Calculated properties

LAK on r²SCAN geometries run on InGaZnO4 (amorphous, quench rate = 3 K/ps), Ga atom (bonded to 4 O; 3.91 Å from the defect) at an O vacancy (charge 0; the missing O was bonded to 2 In, 1 Ga and 1 Zn; nearest metals Ga at 1.5 Å, Zn at 1.8 Å, In at 2.0 Å, In at 2.5 Å and Zn at 3.3 Å) (remark: such values missed their lab check; a learned potential made the glass) finished: ⁷¹Ga C_Q = -21.1 MHz